Simulation summary

At the r2SCAN molecular dynamics level, the recoil ejection of SiCl3 from the surface of Si0.5Ge0.5(100)-(2×1):H surface (initially one H per dimer atom) with HCl added at a coverage of 3.3 nm⁻² (one run with SiCl3 recoiling as a unit at an initial 4.139 eV along the outward normal, bound to the surface by 1 Si–Ge bond, its Si starting 1.19 Å below the uppermost atom, 1.22 nm² supercell at 0 K) shows a magnetisation integrated within the SiCl3 group's atomic spheres at t = 22.79 fs of 0.00 μB, a magnetisation integrated within the SiCl3 group's atomic spheres at t = 46.99 fs of 0.00 μB, a magnetisation integrated within the SiCl3 group's atomic spheres at t = 75.59 fs of 0.00 μB, a magnetisation integrated within the SiCl3 group's atomic spheres at t = 112.99 fs of 0.00 μB and a magnetisation integrated within the SiCl3 group's atomic spheres at t = 170.19 fs of 0.44 μB.
According to r2SCAN molecular dynamics, the recoil ejection of SiCl3 from the surface of H-terminated Si(111) (one H per surface Si) after addition of 2.6 HCl per nm² (4.052 eV of recoil energy imparted along the outward normal to the entire SiCl3 moiety, attached via 1 Si–Si bond with its Si lying 0.82 Å beneath the topmost atom, 1.15 nm² simulation cell, 0 K, single run) has a magnetisation integrated within the SiCl3 group's atomic spheres at t = 22.79 fs of 0.00 μB, a magnetisation integrated within the SiCl3 group's atomic spheres at t = 46.99 fs of 0.00 μB, a magnetisation integrated within the SiCl3 group's atomic spheres at t = 77.79 fs of 0.00 μB and a magnetisation integrated within the SiCl3 group's atomic spheres at t = 123.99 fs of 0.00 μB.